| Crystal | Symmetry | System | Method | Remark | Result |
|---|---|---|---|---|---|
| Zr<sub>2</sub>TiFe<sub>2</sub>Cu | I4/mmm | - | DFT (r2SCAN) | - | optical reflectance for 589 nm light 52.75 %; n(589 nm) 3.569; imaginary refractive index (589 nm) 3.056; n(193 nm) 0.971; imaginary refractive index (193 nm) 2.549 |
| BaTiNiAs<sub>2</sub> | - | film with its surfaces parallel to the (100) planes, thickness of about 12 Å, with substitution of the outermost Ti by Zr | hybrid DFT (HSE06) | doubtful | electron affinity χ 3.4 eV |
| MgHgGePbP<sub>4</sub> | I-4 | - | DFT (r2SCAN) | - | directional harmonic mean hole mass ⟨1/m<sub>h</sub>*⟩⁻¹ 0.112 m₀; G<sub>VRH</sub> 30.92 GPa; VRH-averaged elastic modulus E 79.85 GPa; C11 94.31 GPa; C12 50.94 GPa; C13 50.39 GPa |
| HfTi<sub>3</sub>Ni<sub>2</sub>Si<sub>4</sub> | Amm2 | - | MACE-MPA-0 (machine-learned potential) | - | volume per atom 14 Å^3/atom |